compound & symmetry & case & theory & remark & result \\
\hline
MgGa2S4 & Cccm & - & PBEsol & - & ρ 3.491 g/cm^3; average nearest-neighbor distance 2.366 Å; a 6.000 Å; lattice constant b 9.670 Å; lattice parameter c 9.577 Å; average distance from the Mg site to its 8 nearest neighbors 2.863 Å \\
gallium aluminum nitride (GaAlN2) & R3m & - & GW (G₀W₀@PBE) & - & theoretical bandgap 4.09 eV \\
Zr3AlC2 MAX phase & P63/mmc & - & PBE & - & average volume per atom 16.0 Å³/atom \\
niobium titanium sulfide (NbTiS4) & - & ultrathin sheet & r2SCAN & - & average DOS within approximately ±0.2 eV of the Fermi level 0.200 states/eV per atom; spin polarization around the Fermi energy 94.24 %; maximum local spin moment 0.350 μB \\
barium strontium hafnium oxide (BaSrHf2O6) & P4/mmm & P4/mmm-type order, 33% pairs of dissimilar atoms & LDA & - & theoretical bandgap 3.59 eV \\
Ga2AlP3 & P3m1 & -1.2% biaxial strain in the (0001) plane & PBE+D4 & - & strain energy E_s 3.658 meV atom⁻¹; half-trace of the in-plane stress tensor (compression negative) -2.467 GPa \\
InScAsCl & R3m & at 8 GPa & r²SCAN+rVV10 & - & average volume per atom 23.5 Å³/atom \\
yttrium chloride (YCl3) & - & ultrathin sheet, strained +0.75% along both in-plane axes & PBE & - & electron affinity (EA) 3.24 eV \\
ErCoZn3 & Pm-3m & - & PBE & - & average volume per atom 16.6 Å³/atom \\
Mn-Pd-Ni compound MnPdNi2 & I4/mmm & - & SevenNet-0 (machine-learned potential) & - & formation enthalpy -0.08 eV/atom \\
hafnium zirconium tin sulfide (Hf2ZrSnS8) & P2/m & +2.4% equibiaxial strain in (001) & vdW-DF-cx & - & theoretical bandgap 0.00 eV \\
Sr2MgIrO6 & Fm-3m & - & PBE & - & average volume per atom 12.6 Å³/atom \\
vanadium niobium oxide (VNbO4) & Cmmm & -1% equibiaxial strain in (100) & PBE & - & a 6.646 Å; lattice constant b 6.663 Å; lattice parameter c 2.972 Å; ρ 5.245 g/cm^3; average nearest-neighbor distance 1.989 Å; shortest bond length from V to its first coordination sphere 1.985 Å \\
K2AuPCl6 & Fm-3m & - & PW91 & - & average DOS within approximately ±0.2 eV of the Fermi level 0.097 states/eV per atom \\
europium nickel arsenide (EuNi5As3) & Cmcm & - & PBE+U & - & formation enthalpy -0.53 eV/atom \\
CdZnSSe & P3m1 & -1.2% equibiaxial strain in (0001) & Stillinger-Weber (force field) & - & strain energy E_s 2.906 meV atom⁻¹; half-trace of the in-plane stress tensor (compression negative) -1.634 GPa \\
magnesium cadmium tin oxide (MgCd3Sn4O8) & P3m1 & - & PBEsol & - & average volume per atom 16.1 Å³/atom \\
Li-Ca-Zn-Sn compound Li4CaZnSn2 & R-3m & - & PBE & - & theoretical bandgap 0.00 eV \\
indium aluminum phosphide (In3Al5P8) & Cm & - & optB88-vdW & doubtful & electron effective mass m* 0.36 mₑ \\
MoGe2 & Pnma & +3% uniaxial strain along [001] & r²SCAN+rVV10 & - & average DOS within approximately ±0.4 eV of the Fermi level 0.137 states/eV per atom \\
InScSTe2 & - & sheet & LAK & doubtful & valence band maximum below the vacuum level 5.31 eV \\
tungsten chromium nitride (WCrN2) & P3m1 & - & PBE & - & average DOS within approximately ±0.2 eV of the Fermi level 0.461 states/eV per atom; spin polarization around the Fermi energy 43.08 %; maximum local spin moment 1.660 μB \\
wurtzite AlN & P63mc & -0.75% biaxial strain in the (0001) plane & PBEsol & - & strain energy E_s 1.736 meV atom⁻¹; half-trace of the in-plane stress tensor (compression negative) -3.502 GPa \\
AlB3N2As2 & Pmm2 & - & LDA & - & formation enthalpy -0.13 eV/atom \\